a wurtzite Al0.67Sc0.33N(0001) capacitor with short-circuited Al(111) electrodes (8 cation planes thick, ordered alloy with zigzag chains of the rarer cation, fcc Al strained to fit the film, abrupt single-domain model, with 1/3 N removed and 1/3 O added for each outermost cation at its top interface, polarized away from the top interface, at the interface that the polarization points away from) was studied in r2SCAN+rVV10 (remark: not checked against measurements), where its 2D density of N(film)···Al(electrode) close contacts equals 7.2 per nm², its d_min(N_film–Al_electrode) equals 1.95 angstrom, its mean contact distance between the film's nitrogen and the electrode's aluminum atoms equals 1.95 angstrom, its 2D density of Sc(film)···Al(electrode) close contacts equals 10.9 per nm², its d_min(Sc_film–Al_electrode) equals 2.94 angstrom and its mean contact distance between the film's scandium and the electrode's aluminum atoms equals 3.18 angstrom.